Calculated properties

crystal	symmetry	method	remark	net magnetization [μB per atom]
RbAu	#225	r2SCAN+rVV10	-	0.00
PdZr2S4	#8	vdW-DF3-opt2	-	0.00
KNaMgP	#129	r2SCAN+rVV10	-	0.00
MgGeO2F2	#65	r2SCAN meta-GGA	-	0.00
LiCaMg	#63	r2SCAN meta-GGA	-	0.00
Pb3Nb4O13	#160	r2SCAN meta-GGA	-	0.00
Li2PdGa	#216	r2SCAN meta-GGA	-	0.00
La3Mo2N6	#139	r2SCAN meta-GGA	-	0.00
PbWO3(TeO3)	#8	r2SCAN meta-GGA	-	0.00
Ba3GeO	#221	r2SCAN+rVV10	-	0.00
HfTiSb	I4/mmm	r2SCAN+rVV10	-	0.04
PrRh3B2	#191	DFT (PBEsol)	4f moments left out	0.00
RbB2F7	#2	r2SCAN+rVV10	-	0.00
LiSi2BO6	P21	r2SCAN meta-GGA	-	0.00
NaPbSeBr	#129	optB86b-vdW	-	0.00
Ca4Ga3Al3O13	#218	r2SCAN meta-GGA	-	0.00
K2TeI6	P21/c	r2SCAN+rVV10	-	0.00
Ba2AuH4	I4/mmm	r2SCAN meta-GGA	-	0.00
Sc2NCl2	P-3m1	r2SCAN+rVV10	-	0.00
MoIrGe	Pnma	r2SCAN meta-GGA	-	0.00
Th2PoTe	#225	r2SCAN+rVV10	-	0.00
2H-CuScO2	P63/mmc	HSE06 hybrid DFT	-	0.00
CsTlSO4	P-3m1	r2SCAN+rVV10	-	0.00
PdBiSb	#139	DFT-LDA	-	0.00